DFT-r2SCAN predicts that CaBaO2 [P4/mmm] has a formation enthalpy of -2.78 eV atom⁻¹. vdW-DF predicts that AgTiHf [P4/nmm] (remark: doubtful: it includes the strain energy of another functional's geometry) has a formation enthalpy of 0.03 eV atom⁻¹. SCAN predicts that a sheet of SnGeSe4 has an ionization energy of 6.10 eV. MACE-MPA-0 (machine-learned potential) predicts that AlAgPdHf [F$\bar{4}$3m] has an arithmetic mean of the Voigt and Reuss shear moduli of 25.00 GPa, a Young's modulus (Voigt–Reuss–Hill average) of 70.75 GPa, a stiffness matrix element C11 of 149.4 GPa, a stiffness matrix element C12 of 133.9 GPa, a stiffness matrix element C44 of 51.82 GPa and a Voigt-Reuss-Hill Poisson ratio ν$_{VRH}$ of 0.415. rVV10 gives Zr4FeNiBi2 [Pm] an average volume per atom of 21.6 Å³/atom. DFT (LDA) gives Mo$_{3}$Nb$_{5}$ [P4/mmm] (at 20 GPa) a reflectivity at 589 nm of 62.18 %, a n at 589 nm of 3.638, an extinction coefficient k at 589 nm of 4.119, a n at 193 nm of 1.030 and an extinction coefficient k at 193 nm of 3.385. PET-MAD-S 1.6 (machine-learned potential) predicts that CuRhTi$_{4}$ [Cmmm] (remark: without LO-TO splitting) has an ω$_{max}$(Γ) of 318 cm^-1. DFT-PBEsol gives In$_{2}$Ni$_{2}$Eu [C2/m] an average DOS within approximately ±0.2 eV of the Fermi level of 1.337 states/eV per atom, a spin polarisation near the Fermi level of 54.03 %, an arithmetic mean of the Voigt and Reuss shear moduli of 29.54 GPa, a Young's modulus (Voigt–Reuss–Hill average) of 78.53 GPa, a max. atomic spin moment m$_{s}$ of 6.691 μ_B and a Voigt-Reuss-Hill Poisson ratio ν$_{VRH}$ of 0.329.